Formula & Space group & System & Theory & Remark & Vacuum work function [eV] \\
\hline
(100)-oriented BaAu$_2$BiSb surface & P4/nmm & 7.4 Å film & r2SCAN & - & 4.0 \\
CaIr2SiGe & P4/nmm & (100) surface, 8.3 Å film & PBEsol & - & 4.2 \\
NiTe & R3m & sheet, 3 layers & mBEEF & - & 5.0 \\
(10-11)-oriented Sc$_2$Ag$_2$C surface & R-3m & 11.2 Å film & r2SCAN & doubtful: the cells may differ in a second way, such as a distortion that only some of them made, so their differences needn't come from the stated change & 3.0 \\
Ti6O & Cmmm & (010) surface, 8.1 Å film & WC & - & 2.9 \\
TiNi$_2$Al$_5$ & - & thin (100)-oriented layer, about 8 Å thick (on the ordered crystal's own axes), with Si for the outermost Al & PBEsol & - & 4.8 \\
(001)-oriented Pt$_3$AgCu$_8$ surface & C2/m & 12.8 Å film & PBEsol & doubtful: the cells may differ in a second way, such as a distortion that only some of them made, so their differences needn't come from the stated change & 5.0 \\
(0001)-oriented Ni$_2$Sn$_3$ surface & R-3c & 10.9 Å film & HSEsol & - & 4.1 \\
Y3MnAl3Ge2 & P-62m & (10-10) surface, 17.9 Å film & HISS & not the ground state; doubtful & 2.9 \\
(100)-oriented Sn$_4$PSe$_3$ surface & I4/mmm & 8.7 Å film & HISS & doubtful & 4.4 \\
Mo5Pt4 & I4/mmm & (110) surface, 17.7 Å film & optPBE-vdW & - & 4.7 \\
(001)-oriented Cr$_2$Rh$_3$ surface & I4/mmm & 9.1 Å film & r2SCAN & - & 4.5 \\